Computed values

cubic TaCo$_{2}$In(110) slab (Fm-3m, no. 225), 8.6 Å film | DFT (PBEsol) | N(E) within ~0.2 eV of E$_{F}$: 0.850 states/eV per atom | spin polarization ratio near the Fermi energy: 12.02 % | largest atomic spin magnetic moment: 0.437 μ_B